Task: estimate the optB88-vdW//r2SCAN+rVV10 result for the reaction O-H* + HfCl4 → O-HfCl3* + HCl at a full inhibitor layer of bis(dimethylamino)dimethylsilane (bound by SiMe2(NMe2)2 + H* → SiC4H12N* + C2H7N; 1.8 per nm²) on amorphous Al2O3 film surface with an areal OH density of 7.2/nm² (1.11 nm² surface unit cell) (remark: not checked against measurements; a lower path may exist; from a constrained structure, not a true saddle; one patch of a glass that a learned potential made; the slab has a lower form; the top may be a constrained point on the way into the layer).
Answer: transition-state level, with the zero of energy at the separated reactants -0.44 eV and increase in TS energy caused by the inhibitor, relative to the uninhibited surface, each at its best site 1.08 eV

Task: estimate the RPBE//r2SCAN+rVV10 result for the reaction Hf* + 2 Ga(CH3)3(g) → [2 Ga in Hf's place, with 2 CH3 adsorbed]* + Hf(CH3)4(g) at a top Hf atom (originally bonded to 5 O) on bare amorphous HfO2 (1.19 nm² cell) (remark: not checked against measurements; one patch of a glass that a learned potential made; the new atom lies far from the old one's site).
Answer: ΔE_rxn of the conversion 2.90 eV

Task: estimate the r2SCAN on r2SCAN+rVV10 geometries result for a Cl atom (in ClMo; bonded to Mo, and to 2 W of the surface) of the adsorbed product of the step MoCl3* → MoCl2* + Cl* (earlier: MoCl5 dissociates at its bond to Cl, then the fragment gives Cl to the face) on adsorbate-free W(110) (surface coverage 0.88 nm⁻²) (remark: one Cl had left the Mo atom beforehand, which the equation doesn't show; the product may have lower forms).
Answer: Bader atomic charge q(Cl) in the electronic ground state -0.64 e, Q_Bader of Cl (final state, incl. core-hole charge) -0.09 e and core-hole-induced increase in the adsorbate's Bader electron count (overestimates CT) 0.68

Q: What does RPBE on rescaled r2SCAN geometries give for a pair of Ti atoms, each substituting for Al, in nickel monoaluminide in Pm-3m (CsCl-type structure, 108-site supercell) (remark: not checked against measurements; may not be converged with the k-mesh; only an order of magnitude, with no vibrational entropy)?
A: The log10 of the equilibrium association constant K = [XY]/([X][Y]) in dilute solution at 100 °C (pair and free-solute concentrations per host atom) is 1.6 and the log10 of the equilibrium association constant K = [XY]/([X][Y]) in dilute solution at 400 °C (pair and free-solute concentrations per host atom) is 1.4.

Task: estimate the PBEsol on r2SCAN+rVV10 geometries result for a proton bound to O at the 180° domain wall on (010) in polar orthorhombic (Pca21) Hf0.5Zr0.5O2 (with the tetragonal pattern reversed and the polar layers in register, which is locally Pbca, cations ordered in planes that alternate along c, charge +1, defect at (0.25, 0.25, 0.25) of the non-polar parent's cell, 4-fold O site, one defect per 53 Å² of wall, wall moving with oxygen crossing the cation plane) (remark: not checked against measurements).
Answer: intrinsic domain-wall motion barrier (no defect) for the same wall area 0.729 eV

Task: estimate the one-shot HSE06 on r2SCAN+rVV10 orbitals and geometries result for a free-standing (112) slab of tetragonal (P42/nmc) ZrO2 with 8 cation layers (Miller indices referred to a 3.6 × 3.6 × 5.2 Å cell, NH substituted for O, 3 per 37 Å² surface cell on each side) (remark: not checked against measurements; sensitive to the arrangement of H; the k-mesh can miss a band edge).
Answer: E_vac − E_VBM averaged over both surfaces 5.29 eV, electron affinity referenced to the mean vacuum level of the two surfaces 0.79 eV and theoretical band gap (counting any surface states) 4.50 eV

Task: estimate the r2SCAN+rVV10 result for rutile-phase TiO2 containing 2 Al in place of Ti and 1 vacant O site per 8 formula units (pseudomorphic (001) film on RuO2, lowest-energy arrangement identified, monoclinic Cm, parent rutile axes, a ≤ b) (remark: this method missed its lab check; r2SCAN+rVV10 missed a lab check of how strain shifts anatase's soft mode; undoped rutile TiO2 comes out much too soft).
Answer: a-axis soft-mode frequency 277 cm^-1, polar soft-mode frequency ωSM along b 277 cm^-1, soft phonon frequency for polarization along c 124 cm^-1, fraction of the a-axis ionic permittivity due to the soft mode 0.13, relative weight of the soft mode in the phonon part of the permittivity (E ∥ b) 0.13 and soft-mode dielectric strength normalised to the sum over all polar phonons (E ∥ c) 0.11

Task: estimate the ωB97X-D3(BJ) result for gaseous SeH(NMe2) (name: (dimethylamido)hydridoselenium).
Answer: ZPE correction 2.473 eV

Task: estimate the rev-vdW-DF2//PBE0-D3(BJ) result for the gas-phase reaction AlH(CH3)Cl → AlCl + CH4 (remark: not checked against measurements).
Answer: ΔHr(T = 298 K) 48.8 kJ mol⁻¹

Q: What does r2SCAN give for ZrBeSi in P6_3/mmc (r2SCAN-optimized geometry)?
A: The average Fermi velocity is 5.87 ×10⁵ m/s.

Task: estimate the PBEsol result for fluorine at an interstitial site (F_i) in ruthenium monoaluminide in Pm-3m (remark: not checked against measurements).
Answer: formation energy above that of the most favorable F site, at the Ru-rich extreme where the formation energy of a native defect falls to zero 0.86 eV, formation energy above that of the most favorable F site, at the Al-rich extreme where the formation energy of a native defect falls to zero 1.99 eV and E_f − E_f,min for F sites at mid-range chemical potentials 1.42 eV

Task: estimate the PBEsol on HSE06 geometries result for Zn on Si's site next to interstitial F in diamond cubic Si in Fd-3m (charge +1, spin 1, about Cs symmetry, nucleus: Si with 4 Si at 2.36 to 2.37 Å, 3.69 Å from the atom with the most spin, mean of 6 alike) (remark: the ground state is unsure; not fully relaxed; sensitive to the k-mesh).
Answer: site spin magnetisation (Voronoi-cell integration) 0.024 electrons

Task: estimate the r2SCAN-D4//PBE0-D3(BJ) result for the gas-phase reaction SnMe2(OMe)2 → SnMe2(OMe) + OMe (remark: not checked against measurements).
Answer: bond dissociation energy at 298 K (as an enthalpy) 308.6 kJ mol⁻¹

Q: What does scalar-relativistic LDA give for a single gas-phase pair of neutral H and Sc atoms (CM-frame energies, classical scattering off the repulsive wall of the lowest electronic state found) (remark: not checked against measurements)?
A: The transport cross section at 100 eV is 0.805 Å², the transport cross section at 300 eV is 0.353 Å², the transport cross section at 1000 eV is 0.106 Å² and the transport cross section at 3000 eV is 0.0281 Å².

Task: estimate the B3LYP-D4/C-PCM result for the third transition state in the aqueous cleavage of the Si-N bond of Si(OH)3-NHSiH3 (a cluster model of silicon nitride) by F⁻ with NH4⁺ (3 further explicit waters, etchant at 1 mol/L, its parts already together, associative path; at this point: Si-N breaks and H transfer).
Answer: Si-N bond distance (bond to the leaving group) 2.777 Å and magnitude of the imaginary vibrational frequency 86 cm^-1

Q: What does HSE06 ΔSCF on r2SCAN geometries give for the magnesium-germanium pair (Mg_Si–Ge_Si) in α-quartz silicon(IV) oxide in P3_221 (charge -2, atom: Ge with 4 O at 1.68 to 1.78 Å, part of the defect) (remark: such values missed their lab check)?
A: The Ge 2p XPS chemical shift vs. Ge on the Si site (q = 0) is -2.52 eV.

Q: What does ωB97X-D3(BJ) give for gaseous Me2C=CH2 (name: isobutene)?
A: The Hirshfeld charge of the CH2 group is -0.03 e, the Hirshfeld net atomic charge of the C with no bonded H neighbors is -0.05 e and the Hirshfeld group charge of each CH3 is 0.04 e.

Q: What does HSE06 give for interstitial W in wurtzite GaN in P63mc (charge +3, spin 1/2, about Cs symmetry, nucleus: Ga with 4 N at 1.90 to 1.97 Å, 2.95 Å from the atom with the most spin, mean of 2 alike) (remark: the isotropic part lacks core polarization)?
A: The principal value of A(⁶⁹Ga) closest to zero is 105 MHz, the intermediate-magnitude principal value of the ⁶⁹Ga hyperfine tensor is 106 MHz and the principal value of A(⁶⁹Ga) with the greatest magnitude is 118 MHz.

Q: What does r2SCAN + T-matrix and Boltzmann transport give for platinum on the silicon site (Pt_Si) in β-trisilicon tetranitride (q = -4, Pt relaxed off-site, no electron–phonon scattering, defect density 1e20 cm⁻³, isotropic average) (remark: this method missed its lab check on dopants that give free carriers; the defect's scattering is probably a little low; this method makes the pure crystal's conductivity far too high)?
A: The phonon thermal conductivity kph at 300 K for a Casimir length of 20 nm is 13.8 W m-1 K-1, the phonon thermal conductivity kph at 300 K for a Casimir length of 100 nm is 21.5 W m-1 K-1 and the phonon thermal conductivity kph at 300 K for a Casimir length of 1000 nm is 28.5 W m-1 K-1.

Q: What does B2GP-PLYP-D3(BJ)//ωB97X-D3(BJ) give for dissociative attachment (e + LuI → Lu + I⁻, gas phase) (remark: not checked against measurements; an atom's spin-orbit lowering may be too small)?
A: The 0 K thermochemical limit for the reaction is 1.31 eV.

Task: estimate the PBEsol result for triangular 6-atom Ru islands on the (0001) surface of Ru in P63/mmc (unreconstructed, one layer high on the crystal's own sites, 6×6 cell, one bounded by A steps (square microfacets) and one by B steps (triangular microfacets)) (remark: not checked against measurements; includes the corners and the periodic images).
Answer: energy difference between A-step and B-step islands (EA − E_B) 792 meV and A-step minus B-step island energy, normalised by the perimeter length in interatomic spacings 76.2 meV

Task: estimate the HSE06 on r2SCAN geometries result for an O atom (bonded to 3 Ga; 3.55 Å from the defect) at interstitial H (charge +1; as a hydroxyl; nearest metals Ga at 2.4 Å, Zn at 2.5 Å, In at 2.7 Å, Ga at 2.8 Å and In at 3.1 Å) in InGaZnO4 (amorphous) (remark: such values missed their lab check; a learned potential made the glass).
Answer: ¹⁷O quadrupolar coupling constant C_Q 6.04 MHz

Q: What does harmonic transition-state theory on rev-vdW-DF2 give for dissociation of adsorbed SiHBr2 into SiHBr* and Br* on Si-terminated NbSi2(10-12) (remark: this method missed its lab check on barriers; no saddle, as the path falls straight to the products)?
A: The base-10 logarithm of the forward reaction rate constant in s⁻¹ at 200 °C is 12.9, the base-10 logarithm of the forward reaction rate constant in s⁻¹ at 300 °C is 12.8, the base-10 logarithm of the forward reaction rate constant in s⁻¹ at 400 °C is 12.7 and the log₁₀(k_−1/s⁻¹), reverse step, per site with θ = 1 for each reacting adsorbate, T = 300 °C is 5.8.

Q: What does scalar-relativistic r2SCAN give for a single gas-phase pair of neutral Pd and Cs atoms (lowest-energy state found, zero impact parameter, as a function of c.m. collision energy) (remark: not checked against measurements)?
A: The minimum interatomic separation R_min in a collision at 1 eV is 1.959 Å, the minimum interatomic separation R_min in a collision at 3 eV is 1.867 Å, the minimum interatomic separation R_min in a collision at 10 eV is 1.692 Å, the minimum interatomic separation R_min in a collision at 30 eV is 1.480 Å, the minimum interatomic separation R_min in a collision at 100 eV is 1.220 Å and the minimum interatomic separation R_min in a collision at 300 eV is 0.984 Å.

Q: What does HISS give for oxygen vacancy near the a-Al2O3/a-In3GaZn2O8 interface (distance to interface 1 = 5.2 Å, in a-Al2O3, Al coordination number 4, EF − E_VBM(a-In3GaZn2O8) = 0, μ from the O2 molecule) (remark: one site in one model; not checked against measurements)?
A: The E^f (q = +1) is 3.27 eV and the E^f (q = 0) is 7.09 eV.

Q: What does PBEsol (partly with r2SCAN force constants) + T-matrix and Boltzmann transport give for fluorine on the phosphorus site (F_P) in cubic aluminum monophosphide (defect charge +2, F in a relaxed off-site position, scattering by free carriers excluded, 1e20 defects per cm³, at 300 K within the RTA) (remark: the same calculation in r2SCAN missed its lab check on dopants that give free carriers; the defect's scattering is probably a little low)?
A: The phonon frequency at 50% cumulative lattice thermal conductivity is 1.7 THz and the MFP at the 50% point of the phonon thermal conductivity accumulation function is 300 nm.

Task: estimate the r2SCAN ΔSCF result for scandium on the aluminum site (Sc_Al) in 2H-aluminium nitride (charge 0, atom: N with 4 Al at 1.91 to 1.93 Å, 3.0 Å from the defect) (remark: such values missed their lab check).
Answer: EB(N 1s) − EB(N 1s, perfect crystal) 0.19 eV, initial-state term of ΔEB(N 1s) (defective minus perfect crystal) 0.29 eV and ΔEB(N 1s) due to final-state effects (vs. the pristine host) -0.10 eV

Task: estimate the r2SCAN+rVV10 result for a w-Al0.75Sc0.25N(0001) capacitor (Cr(111) electrodes, shorted, V = 0) (8 cation planes thick, ordered alloy with zigzag chains of the rarer cation, bcc Cr strained to fit the film, abrupt single-domain model, at the interface that the polarization points away from) (remark: not checked against measurements; the electrode is strained by up to 7.1%; an electrode reconstructed).
Answer: distance between the film's outermost cation plane and the first electrode plane 2.24 Å, interface-plane rumpling on the electrode side 0.16 Å, net Bader charge on the half of the electrode adjacent to the interface 3.62 e/nm², mean N Bader charge (outermost N sites of the film) -2.07 e and z(outermost N) − z(outermost cations) in the film (z pointing outward) 0.82 Å

Q: What does ωB97M-V//ωB97X-D3(BJ) give for the gas-phase dissociative electron attachment e⁻ + ZrMe(OMe) → Zr(OMe)⁻ + CH3 (remark: not checked against measurements; a ground state's spin is unsure)?
A: The 0 K thermochemical limit for the reaction is 2.41 eV.

Task: estimate the ωB97X-D3(BJ) result for gaseous ClO⁺ (triplet, cation of: chlorine monoxide).
Answer: O-Cl internuclear distance 1.466 Å

Task: estimate the LAK on r2SCAN geometries result for an In atom (bonded to 5 O and 1 H; to 6 O without the defect; 2.18 Å from the defect) at an O vacancy holding two H (charge 0; as two H on metals; the missing O was bonded to 4 In; nearest metals In at 2.0 Å, In at 2.2 Å, In at 2.3 Å, In at 2.6 Å and In at 3.7 Å) in In2O3 (amorphous) (remark: such values missed their lab check, which had only other elements; a learned potential made the glass).
Answer: ¹¹⁵In quadrupolar coupling constant C_Q 199 MHz

Q: What does RPBE//rev-vdW-DF2 give for SiH3F* dissociation to SiH3* + F* on the NiSi(111) surface exposing both Ni and Si (remark: the reactant is unbound in this method, so this means little)?
A: The energy barrier for the surface reaction from the adsorbed initial state is 0.83 eV.